Within HSE06 + SOC, holes in TiSn2O6 (P42/mnm) is found to have a thermoelectric power at room temperature and a carrier density of 1e+18 cm⁻³ of 548 uV/K, a thermoelectric power at room temperature and a carrier density of 1e+19 cm⁻³ of 351 uV/K, a thermoelectric power at room temperature and a carrier density of 1e+20 cm⁻³ of 166 uV/K and a thermoelectric power at room temperature and a carrier density of 1e+21 cm⁻³ of 40 uV/K.